Simulation summary

## palladium boride Pd2B (Pnnm, orthorhombic), (011) surface orientation, in-plane transport direction orthogonal to [100], no grain boundaries, purely diffuse surface scattering
r2SCAN + a Boltzmann size-effect model results
remark: not checked against measurements; its bulk resistivity comes from a calculation that missed its lab check
thin-film resistivity at 295 K and 5 nm thickness: 20.3 uOhm cm
thin-film resistivity at 295 K and 10 nm thickness: 16.2 uOhm cm
thin-film resistivity at 295 K and 20 nm thickness: 14.0 uOhm cm

## CaNi2Si2 (I4/mmm), (110) top surface, current in that plane and perpendicular to [1-11], single crystal with fully diffuse surfaces
r2SCAN + a Boltzmann size-effect model results
remark: not checked against measurements; its bulk resistivity comes from a calculation that missed its lab check
thin-film resistivity at 295 K and 5 nm thickness: 20.4 uOhm cm
thin-film resistivity at 295 K and 10 nm thickness: 16.8 uOhm cm
thin-film resistivity at 295 K and 20 nm thickness: 14.9 uOhm cm

## hexagonal molybdenum phosphide, (10-11) surface orientation, in-plane transport direction orthogonal to [-12-10], no grain boundaries, purely diffuse surface scattering
r2SCAN + a Boltzmann size-effect model results
remark: not checked against measurements; its bulk resistivity comes from a calculation that missed its lab check
thin-film resistivity at 295 K and 5 nm thickness: 22.7 uOhm cm
thin-film resistivity at 295 K and 10 nm thickness: 16.6 uOhm cm
thin-film resistivity at 295 K and 20 nm thickness: 13.4 uOhm cm

## V (Im-3m), averaged over orientations, single crystal with fully diffuse surfaces
PBEsol + a Boltzmann size-effect model results
remark: the mean free path is too short for Boltzmann transport to be reliable
thin-film resistivity at 295 K and 5 nm thickness: 26.2 uOhm cm
thin-film resistivity at 295 K and 10 nm thickness: 24.5 uOhm cm
thin-film resistivity at 295 K and 20 nm thickness: 23.8 uOhm cm
thin-film resistivity at 295 K and 50 nm thickness: 23.3 uOhm cm

## Heusler Cu2TiAl, single-crystalline, (110) top surface, I ∥ [1-10], specularity parameter p = 0 at all surfaces
r2SCAN + a Boltzmann size-effect model results
remark: not checked against measurements; its bulk resistivity comes from a calculation that missed its lab check
thin-film resistivity at 295 K and 5 nm thickness: 28.5 uOhm cm
thin-film resistivity at 295 K and 10 nm thickness: 21.9 uOhm cm
thin-film resistivity at 295 K and 20 nm thickness: 18.4 uOhm cm

## intermetallic Li2PtGa (F-43m, cubic), single-crystalline, (110) top surface, I ∥ [1-10], specularity parameter p = 0 at all surfaces
r2SCAN + a Boltzmann size-effect model results
remark: not checked against measurements; its bulk resistivity comes from a calculation that missed its lab check
thin-film resistivity at 295 K and 5 nm thickness: 14.0 uOhm cm
thin-film resistivity at 295 K and 10 nm thickness: 11.4 uOhm cm
thin-film resistivity at 295 K and 20 nm thickness: 9.92 uOhm cm

## aluminum, (111) surface orientation, in-plane transport direction orthogonal to [10-1], no grain boundaries, purely diffuse surface scattering
r2SCAN + a Boltzmann size-effect model results
thin-film resistivity at 295 K and 5 nm thickness: 6.97 uOhm cm
thin-film resistivity at 295 K and 10 nm thickness: 4.66 uOhm cm
thin-film resistivity at 295 K and 20 nm thickness: 3.41 uOhm cm

## intermetallic MoPt2 (Immm, orthorhombic), single-crystalline, (101) top surface, I ∥ [010], specularity parameter p = 0 at all surfaces
PBEsol + a Boltzmann size-effect model results
remark: not checked against measurements; its bulk resistivity comes from a calculation that missed its lab check; the lattice has imaginary phonons at 295 K in one or more functionals
thin-film resistivity at 295 K and 5 nm thickness: 31.8 uOhm cm
thin-film resistivity at 295 K and 10 nm thickness: 24.6 uOhm cm
thin-film resistivity at 295 K and 20 nm thickness: 20.9 uOhm cm

## lithium nickel silicide LiNi2Si (Fm-3m, cubic), monocrystalline, zero surface specularity, mean over crystallographic orientations
RPBE + a Boltzmann size-effect model results
remark: not checked against measurements; its bulk resistivity comes from a calculation that missed its lab check
thin-film resistivity at 295 K and 5 nm thickness: 13.8 uOhm cm
thin-film resistivity at 295 K and 10 nm thickness: 10.5 uOhm cm
thin-film resistivity at 295 K and 20 nm thickness: 8.73 uOhm cm
thin-film resistivity at 295 K and 50 nm thickness: 7.58 uOhm cm

## Li2RhGa (F-43m), (001) top surface, current along [110], single crystal with fully diffuse surfaces
r2SCAN + a Boltzmann size-effect model results
remark: not checked against measurements; its bulk resistivity comes from a calculation that missed its lab check
thin-film resistivity at 295 K and 5 nm thickness: 18.9 uOhm cm
thin-film resistivity at 295 K and 10 nm thickness: 13.8 uOhm cm
thin-film resistivity at 295 K and 20 nm thickness: 10.9 uOhm cm

## D8m pentatungsten trisilicide, (101) surface orientation, in-plane transport direction orthogonal to [11-1], no grain boundaries, purely diffuse surface scattering
r2SCAN + a Boltzmann size-effect model results
remark: not checked against measurements; its bulk resistivity comes from a calculation that missed its lab check
thin-film resistivity at 295 K and 5 nm thickness: 60.0 uOhm cm
thin-film resistivity at 295 K and 10 nm thickness: 52.5 uOhm cm
thin-film resistivity at 295 K and 20 nm thickness: 48.9 uOhm cm

## damiaoite (PtIn2), monocrystalline, zero surface specularity, mean over crystallographic orientations
r2SCAN + spin-orbit coupling + a Boltzmann size-effect model results
remark: not checked against measurements; its bulk resistivity comes from a calculation that missed its lab check
thin-film resistivity at 295 K and 5 nm thickness: 15.2 uOhm cm
thin-film resistivity at 295 K and 10 nm thickness: 10.9 uOhm cm
thin-film resistivity at 295 K and 20 nm thickness: 8.59 uOhm cm
thin-film resistivity at 295 K and 50 nm thickness: 7.14 uOhm cm

## rock-salt TaC (Fm-3m), averaged over orientations, single crystal with fully diffuse surfaces
RPBE + a Boltzmann size-effect model results
remark: not checked against measurements; its bulk resistivity comes from a calculation that missed its lab check; the phonons aren't converged
thin-film resistivity at 295 K and 5 nm thickness: 25.4 uOhm cm
thin-film resistivity at 295 K and 10 nm thickness: 21.6 uOhm cm
thin-film resistivity at 295 K and 20 nm thickness: 19.9 uOhm cm
thin-film resistivity at 295 K and 50 nm thickness: 18.9 uOhm cm

## molybdenum cobalt boride Mo2CoB2 (Immm, orthorhombic), single-crystalline, (001) top surface, I ∥ [100], specularity parameter p = 0 at all surfaces
r2SCAN + a Boltzmann size-effect model results
remark: not checked against measurements; its bulk resistivity comes from a calculation that missed its lab check
thin-film resistivity at 295 K and 5 nm thickness: 28.2 uOhm cm
thin-film resistivity at 295 K and 10 nm thickness: 24.3 uOhm cm
thin-film resistivity at 295 K and 20 nm thickness: 22.3 uOhm cm

## titanium mononitride, (001) surface orientation, in-plane transport direction orthogonal to [110], no grain boundaries, purely diffuse surface scattering
r2SCAN + a Boltzmann size-effect model results
remark: not checked against measurements; its bulk resistivity comes from a calculation that missed its lab check
thin-film resistivity at 295 K and 5 nm thickness: 20.0 uOhm cm
thin-film resistivity at 295 K and 10 nm thickness: 18.2 uOhm cm
thin-film resistivity at 295 K and 20 nm thickness: 17.3 uOhm cm

## lanthanum nickel silicide LaNi2Si (R-3m, rhombohedral), (10-10) surface orientation, in-plane transport direction orthogonal to [-12-10], no grain boundaries, purely diffuse surface scattering
r2SCAN + a Boltzmann size-effect model results
remark: not checked against measurements; its bulk resistivity comes from a calculation that missed its lab check
thin-film resistivity at 295 K and 5 nm thickness: 70.7 uOhm cm
thin-film resistivity at 295 K and 10 nm thickness: 59.1 uOhm cm
thin-film resistivity at 295 K and 20 nm thickness: 52.5 uOhm cm

## zirconium cobalt silicide ZrCo2Si2 (I4/mmm, tetragonal), (001) surface orientation, in-plane transport direction orthogonal to [100], no grain boundaries, purely diffuse surface scattering
r2SCAN + a Boltzmann size-effect model results
remark: not checked against measurements; its bulk resistivity comes from a calculation that missed its lab check
thin-film resistivity at 295 K and 5 nm thickness: 35.6 uOhm cm
thin-film resistivity at 295 K and 10 nm thickness: 27.4 uOhm cm
thin-film resistivity at 295 K and 20 nm thickness: 22.4 uOhm cm

## FeB-type hafnium monosilicide, (110) surface orientation, in-plane transport direction orthogonal to [001], no grain boundaries, purely diffuse surface scattering
r2SCAN + a Boltzmann size-effect model results
remark: not checked against measurements; its bulk resistivity comes from a calculation that missed its lab check
thin-film resistivity at 295 K and 5 nm thickness: 45.9 uOhm cm
thin-film resistivity at 295 K and 10 nm thickness: 32.7 uOhm cm
thin-film resistivity at 295 K and 20 nm thickness: 25.3 uOhm cm

## AlB2-type niobium diboride (P6/mmm, hexagonal), (10-10) surface orientation, in-plane transport direction orthogonal to [-12-10], no grain boundaries, purely diffuse surface scattering
r2SCAN + a Boltzmann size-effect model results
remark: not checked against measurements; its bulk resistivity comes from a calculation that missed its lab check
thin-film resistivity at 295 K and 5 nm thickness: 15.5 uOhm cm
thin-film resistivity at 295 K and 10 nm thickness: 12.5 uOhm cm
thin-film resistivity at 295 K and 20 nm thickness: 10.9 uOhm cm

## 4H-elemental silver (P63/mmc, hexagonal), monocrystalline, zero surface specularity, mean over crystallographic orientations
r2SCAN + spin-orbit coupling + a Boltzmann size-effect model results
thin-film resistivity at 295 K and 5 nm thickness: 8.85 uOhm cm
thin-film resistivity at 295 K and 10 nm thickness: 5.72 uOhm cm
thin-film resistivity at 295 K and 20 nm thickness: 3.95 uOhm cm
thin-film resistivity at 295 K and 50 nm thickness: 2.76 uOhm cm

## NiAs-type nickel bismuthide, (10-10) surface orientation, in-plane transport direction orthogonal to [-12-10], no grain boundaries, purely diffuse surface scattering
r2SCAN + a Boltzmann size-effect model results
remark: not checked against measurements; its bulk resistivity comes from a calculation that missed its lab check
thin-film resistivity at 295 K and 5 nm thickness: 23.8 uOhm cm
thin-film resistivity at 295 K and 10 nm thickness: 18.5 uOhm cm
thin-film resistivity at 295 K and 20 nm thickness: 15.3 uOhm cm

## zirconium nickel silicide ZrNi2Si2 (I4/mmm, tetragonal), (001) surface orientation, in-plane transport direction orthogonal to [100], no grain boundaries, purely diffuse surface scattering
r2SCAN + a Boltzmann size-effect model results
remark: not checked against measurements; its bulk resistivity comes from a calculation that missed its lab check
thin-film resistivity at 295 K and 5 nm thickness: 28.2 uOhm cm
thin-film resistivity at 295 K and 10 nm thickness: 22.6 uOhm cm
thin-film resistivity at 295 K and 20 nm thickness: 19.2 uOhm cm

## YPd (Cmcm), (001) top surface, current in that plane and perpendicular to [100], single crystal with fully diffuse surfaces
r2SCAN + a Boltzmann size-effect model results
remark: not checked against measurements; its bulk resistivity comes from a calculation that missed its lab check
thin-film resistivity at 295 K and 5 nm thickness: 62.9 uOhm cm
thin-film resistivity at 295 K and 10 nm thickness: 45.5 uOhm cm
thin-film resistivity at 295 K and 20 nm thickness: 35.8 uOhm cm

## Mg2Ni3Si Laves phase, (10-11) surface orientation, in-plane transport direction orthogonal to [01-1-1], no grain boundaries, purely diffuse surface scattering
r2SCAN + a Boltzmann size-effect model results
remark: not checked against measurements; its bulk resistivity comes from a calculation that missed its lab check
thin-film resistivity at 295 K and 5 nm thickness: 31.0 uOhm cm
thin-film resistivity at 295 K and 10 nm thickness: 25.6 uOhm cm
thin-film resistivity at 295 K and 20 nm thickness: 22.5 uOhm cm